[r2SCAN+U ΔSCF, scaled to measurement] Li2CaO2 (P-3m1): absorption energy E_abs of the lowest Eu²⁺ 4f→5d transition = 2.01 eV, 5d → 4f emission energy Eem of Eu²⁺ = 1.63 eV